Calculated properties

Within HSE06, a platinum substitutional on zirconium (PtZr) in monoclinic ZrO2 (charge +2, spin 1, about C1 symmetry, nucleus: Zr with 7 O at 2.06 to 2.26 Å, 4.33 Å from the atom with the most spin) (remark: hardly checked against measurements for such a metal; a lower, rearranged state exists; the isotropic part is numerically unsure by about 3 MHz; the isotropic part lacks core polarization) is found to have a smallest-magnitude principal value of the ⁹¹Zr hyperfine tensor of -4.28 MHz, an A(⁹¹Zr) principal value (middle in magnitude) of -4.34 MHz and an A(⁹¹Zr) principal value (largest in magnitude) of -7.86 MHz.